{"compound": "bare Cu(100)", "system": "ordered monolayer of the alkyne C14H26 (R-C≡CH → RCC* + ½ H2, R = dodecyl), 3.94 molecules per nm², 1 per cell", "method": "BEEF-vdW on rev-vdW-DF2 geometries", "remark": "not checked against measurements", "reaction energy per molecule (from the uncoated surface and the gas, negative if favourable) [eV]": -1.26, "work function of the uncoated surface [eV]": 4.77}